| Compound | System | Theory | Remark | E_segr relative to Ti in the middle of the slab (negative means segregation is preferred) [eV per Ti] |
|---|---|---|---|---|
| a free-standing (-111) film of 6 cation layers cut from monoclinic (P21/c) ZrO2 | with 2 H2O taken up on each face, doped with 1 Ti for Zr per 44 Å² cell, dopants in the second cation layer | r2SCAN+rVV10 | this method missed its lab check | -0.024 |